Calculated properties

perovskite BaTiO3 with 1 Zn substituting for Ti and 1 O vacancy per 8 formula units (stress-free Cm structure, most stable atomic arrangement found) was studied in r2SCAN+rVV10 (remark: not checked against measurements), where its maximum atomic displacement of O relative to its ideal position equals 0.14 angstrom.
Within r2SCAN+rVV10, B1 MgO in which 1 Mg atoms are replaced by Nb and 3 more by Li, in 16 formula units (lowest-energy configuration found, zero stress, space group Fmm2) (remark: not checked against measurements) is found to have a maximum atomic displacement of O relative to its ideal position of 0.14 angstrom.
perovskite CaTiO3 with 1 Zn for Ti and 1 O vacancy in 8 formula units (lowest arrangement found, stress-free, space group P1) was studied in r2SCAN+rVV10 (remark: not checked against measurements), where its maximum atomic displacement of O relative to its ideal position equals 0.55 angstrom.
perovskite SrHfO3 with 2 Na for Sr and 1 O vacancy in 8 formula units (lowest arrangement found, stress-free, space group Pm) was studied in r2SCAN+rVV10 (remark: not checked against measurements), where its maximum atomic displacement of O relative to its ideal position equals 0.65 angstrom.